Calculated properties

r²SCAN predicts that an O vacancy near the Al<sub>2</sub>O<sub>3</sub>/In-terminated InP(001) interface (0.1 Å into the amorphous Al2O3 from interface 1, the upper cation-terminated (001) face of InP against Al2O3) (remark: one site in one model; a metastable level in HSE06; includes a wider rearrangement of the stack; a lower structure may be missing; the same calculation in HSE06 missed its lab check) has a transition level above valence band of InP (+2/+1) of 0.21 eV.
TASK gives V_P near the HfO<sub>2</sub>/InP(001) interface with In termination (2.0 Å into the InP from interface 2, the lower cation-terminated (001) face of InP against HfO2, at a site bonded to 4 In) (remark: one site in one model; one charge is only metastable; the same calculation in HSE06 missed its lab check) a transition level above valence band of InP (+2/+1) of -0.06 eV.